DFT results

With HSE06+D3, we obtain for Zn<sub>9</sub>O<sub>8</sub>(OH)F [C2] a volume of 11 Å³/atom. With DFT-r2SCAN, we obtain for Li<sub>4</sub>CaW<sub>3</sub>O<sub>12</sub> [P2/c] a calculated E<sub>g</sub>^dir of 4.27 eV.